{"compound": "MoNbSe2Te2", "system": "two-dimensional crystal, under an in-plane biaxial strain of +1.5%", "method": "DFT (PBE)", "remark": "doubtful", "electron work function [eV]": 4.94}